Simulation summary

crystal, symmetry, method, formation energy [eV/atom]
CoGe4Ir3Ta4, No. 6, r²SCAN, -0.5
GaNi2Si, No. 123, GGA-PBEsol, -0.5